Calculated properties

Task: estimate the GFN1-xTB (tight binding) result for Al4GaNAs4 in I-4.
Answer: lowest optical phonon frequency at Γ (imaginary shown as negative) 84.82 1/cm

Q: What does HSE12+SOC give for hexagonal Ca2Cu2SiGe in No. 187 (constrained to the Ca2Zn2SiGe lattice)?
A: The lowest optical phonon frequency at Γ (imaginary shown as negative) is 76.21 1/cm.

Q: What does SevenNet-l3i5 (machine-learned potential) give for cubic Rh4Sn3Pb5 in No. 215?
A: The lowest optical phonon frequency at Γ (imaginary shown as negative) is 29.74 1/cm.

Q: What does vdW-DF-C09 give for monoclinic In4AlGaN6 in No. 6 (remark: doubtful: the gap is so narrow that the bands may be inverted)?
A: The harmonic average of the effective mass of holes over crystal directions is 0.126 mₑ.